Crystal  Symmetry  System  Theory  z_max − z_min of the non-H nuclei in the slab [Å]  Minimum interatomic distance excluding H atoms [Å]
ordered Sn0.5Ge0.5 (11-20)  R-3m  hydrogen-terminated film, 6.6 Å thick  PBE  4.595  2.505
wurtzite SiGe  P63mc  (10-10) surface, 16.9 Å film, hydrogen-capped  r2SCAN  14.57  2.386